Calculated properties

Q: What does r2SCAN-D4//PBE0-D3(BJ) give for the gas-phase reaction VO(OiPr)3 → V(OiPr)3 + O (remark: not checked against measurements; the functionals disagree widely)?
A: The BDE at 298 K is 664.9 kJ/mol.

Q: What does PBE0-D3(BJ) give for the gas-phase reaction Mo(C4H6)(CO)4 → Mo(C4H6)(CO)3 + CO (C4H6: butadiene) (remark: this method missed its lab check)?
A: The BDE at 298 K is 141.0 kJ/mol and the entropy of reaction, ΔS_rxn (T = 298 K, P = 1 bar) is 156 J/(mol K).

Q: What does ωB97M(2)//PBE0-D3(BJ) give for the gas-phase reaction InMe → In + Me (remark: not checked against measurements; spin-orbit coupling is treated only roughly)?
A: The BDE at 298 K is 218.6 kJ/mol.

Q: What does ωB97M-V//PBE0-D3(BJ) in PySCF give for the gas-phase reaction Ga(NH2)(NMe2)2 → Ga(NMe2)2 + NH2 (remark: not checked against measurements)?
A: The BDE at 298 K is 375.1 kJ/mol.

Q: What does r2SCAN-D4//PBE0-D3(BJ) give for the gas-phase reaction Cu(mmp) → Cu + mmp (mmp: 1-methoxy-2-methyl-2-propoxo) (remark: not checked against measurements)?
A: The BDE at 298 K is 264.9 kJ/mol.

Task: estimate the r2SCAN-D4//PBE0-D3(BJ) result for the gas-phase reaction AlHF2 → AlHF + F (remark: not checked against measurements).
Answer: BDE at 298 K 643.7 kJ/mol

Task: estimate the PBE0-D3(BJ) result for the gas-phase reaction Si(OMe)3(OEt) → Si(OMe)2(OEt) + OMe (remark: not checked against measurements).
Answer: BDE at 298 K 487.3 kJ/mol and entropy of reaction, ΔS_rxn (T = 298 K, P = 1 bar) 184 J/(mol K)

Task: estimate the CCSD(T)//PBE0-D3(BJ) result for the gas-phase reaction Si(NMe2)(OMe)3 → Si(NMe2)(OMe)2 + OMe (remark: not checked against measurements).
Answer: BDE at 298 K 517.5 kJ/mol

Task: estimate the PBE0-D3(BJ) result for the gas-phase reaction Cu(allyl)2 → Cu(allyl) + allyl (remark: not checked against measurements).
Answer: BDE at 298 K 144.2 kJ/mol and entropy of reaction, ΔS_rxn (T = 298 K, P = 1 bar) 165 J/(mol K)

Q: What does CCSD(T)//PBE0-D3(BJ) give for the gas-phase reaction MgCl(hmds) → MgCl + hmds (hmds: bis(trimethylsilyl)amido) (remark: not checked against measurements)?
A: The BDE at 298 K is 406.5 kJ/mol.

Task: estimate the ωB97M(2)//PBE0-D3(BJ) result for the gas-phase reaction Co(CO)2(NO)(thf) → Co(CO)(NO)(thf) + CO (thf: tetrahydrofuran) (remark: this method missed its lab check; the functionals disagree widely).
Answer: BDE at 298 K 165.4 kJ/mol

Q: What does ωB97M-V//PBE0-D3(BJ) give for the gas-phase reaction Fe(CO)4(py) → Fe(CO)3(py) + CO (py: pyridine) (remark: this method missed its lab check; unsure, as CCSD(T) disagrees; a ground state's spin is unsure)?
A: The BDE at 298 K is 97.9 kJ/mol, the reaction Gibbs energy, ΔrG, at T = 298 K and p = 1 bar is 40 kJ/mol, the reaction Gibbs energy, ΔrG, at T = 500 K and p = 1 bar is 1 kJ/mol and the reaction Gibbs energy, ΔrG, at T = 700 K and p = 1 bar is -38 kJ/mol.

Task: estimate the ωB97M(2)//PBE0-D3(BJ) result for the gas-phase reaction PbI4 → PbI3 + I.
Answer: BDE at 298 K 157.6 kJ/mol

Q: What does r2SCAN-D4//PBE0-D3(BJ) give for the gas-phase reaction TeCl(OiPr) → TeCl + OiPr (remark: not checked against measurements; spin-orbit coupling is treated only roughly)?
A: The BDE at 298 K is 212.4 kJ/mol.

Task: estimate the PBE0-D3(BJ) result for the gas-phase reaction ZrCl3(NHiPr) → ZrCl3 + NHiPr (remark: not checked against measurements).
Answer: BDE at 298 K 393.1 kJ/mol and entropy of reaction, ΔS_rxn (T = 298 K, P = 1 bar) 186 J/(mol K)

Q: What does ωB97M-V//PBE0-D3(BJ) give for the gas-phase reaction Hf(NMe2)2(OiPr)2 → Hf(NMe2)2(OiPr) + OiPr (remark: not checked against measurements)?
A: The BDE at 298 K is 509.3 kJ/mol, the reaction Gibbs energy, ΔrG, at T = 298 K and p = 1 bar is 455 kJ/mol, the reaction Gibbs energy, ΔrG, at T = 500 K and p = 1 bar is 415 kJ/mol and the reaction Gibbs energy, ΔrG, at T = 700 K and p = 1 bar is 376 kJ/mol.